At the r²SCAN+rVV10 level, C2H12BI3N2 (P21/m) shows a bandgap pressure coefficient αP of -138 meV/GPa, a calculated band-gap deformation potential dE_g/d ln V of 1.46 eV, a calculated logarithmic volume derivative of the minimum direct bandgap of 1.46 eV and a K of 10.5 GPa.
According to r²SCAN, Al1 Au1 Nb6 (Pm-3) has a ħω_p of 3.22 eV, a root mean square (RMS) electron velocity on the Fermi surface of 2.25 ×10⁵ m/s, an interconnect figure of merit ρλ of 12.4 ×10⁻¹⁶ Ω m² and a spin polarization P of the electric current of -12 %.